First-principles data

1. Os2Al3 (I4/mmm), free-standing 3.09 nm thick (101) film, 51 atomic layers, both faces Al-terminated and cut 0.59 Å above the next Al layer, 300 K, current along [1-1-1]: r2SCAN (remark: not checked against measurements; magnetic here, unlike the bulk, perhaps spuriously; functionals differ widely on its moments) ballistic conductance per unit width 7.45 G₀/nm, ballistic conductance per unit cross-sectional area 0.187 ×10¹⁵ S/m², (G_bal/A)/(G_bal/A)_bulk 0.622, σ/σ_bulk (same constant τ) 0.456, G↑/(G↑ + G↓) in the ballistic limit (↑ = majority spin) 51 %